r2SCAN predicts that Sb segregated at the Σ5 (310)[001] symmetric tilt grain boundary in fcc Cu (one solute atom per 0.81 nm²) (remark: not checked against measurements) has a solute energy at the fracture surface, left in place after cleavage, relative to substitutional solution in bulk Cu (negative = segregates) of -1.90 eV.
r2SCAN gives S at the coincidence interface of Cu(111) with Ta-terminated rock-salt TaN(111) (one solute atom per 0.72 nm², matched at 13:9 surface cells, rotated by 13.9°, TaN strained by -2.3% and -2.3%) (remark: not checked against measurements; an idealized interface, with no sites tried inside the TaN; the partner has distorted; the conductor would break within itself first) a free-surface segregation energy of a solute from a substitutional site in bulk Cu to the TaN fracture surface (negative if bound) of -4.70 eV.
r2SCAN gives V at the coincidence interface of Cu(111) with β-Si3N4(0001) (one solute atom per 0.50 nm², matched at 9:1 surface cells, rotated by 0°, Si3N4 strained by -0.3% and -0.3%) (remark: not checked against measurements; an idealized interface, with no sites tried inside the Si3N4; the fracture surfaces are metastable; the conductor would break within itself first) a surface segregation energy, substitutional solute in bulk Cu to the Cu fracture surface, negative if bound of 0.01 eV.
r2SCAN predicts that Al at the coincidence interface of Cu(001) with TiN(001) (one solute atom per 0.83 nm², matched at 13:9 surface cells, rotated by 33.7°, TiN strained by 1.5% and 1.5%) (remark: not checked against measurements; an idealized interface, with no sites tried inside the TiN) has a free-surface segregation energy of a solute from a substitutional site in bulk Cu to the TiN fracture surface (negative if bound) of 1.69 eV.
r2SCAN predicts that Ag at the coincidence-type interphase boundary between (111)-oriented Cu and (0001)-oriented, Ta-terminated trigonal Ta₂N (one solute atom per 0.72 nm², matched at 13:9 surface cells, rotated by 13.9°, Ta2N strained by -1.2% and -1.2%) (remark: not checked against measurements; an idealized interface, with no sites tried inside the Ta2N; the conductor would break within itself first) has a surface segregation energy, substitutional solute in bulk Cu to the Cu fracture surface, negative if bound of -0.59 eV.
r2SCAN gives ruthenium segregated at the Cu(111)∥Ti(0001) coincidence interface (one solute atom per 0.66 nm², matched at 4:3 surface cells, rotated by 30°, Ti strained by -0.6% and -0.6%) (remark: not checked against measurements; an idealized interface, with no sites tried inside the Ti; the conductor would break within itself first) a surface segregation energy, substitutional solute in bulk Cu to the Cu fracture surface, negative if bound of 0.16 eV.
r2SCAN gives Sn at the coincidence heterointerface of Cu(111) on Si-terminated 3C-SiC(111) (one solute atom per 0.72 nm², matched at 13:9 surface cells, rotated by 13.9°, SiC strained by -1.4% and -1.4%) (remark: not checked against measurements; an idealized interface, with no sites tried inside the SiC; the conductor would break within itself first; includes a transfer of charge that parted faces wouldn't have) a free-surface segregation energy of a solute from a substitutional site in bulk Cu to the SiC fracture surface (negative if bound) of -1.96 eV.
r2SCAN predicts that Sn at the coincidence interface of Cu(111) with N-terminated wurtzite AlN(000-1) (one solute atom per 0.72 nm², matched at 13:9 surface cells, rotated by 13.9°, AlN strained by -2.2% and -2.2%) (remark: not checked against measurements; an idealized interface, with no sites tried inside the AlN; the fracture surfaces are metastable; the conductor would break within itself first) has a surface segregation energy, substitutional solute in bulk Cu to the Cu fracture surface, negative if bound of -1.92 eV.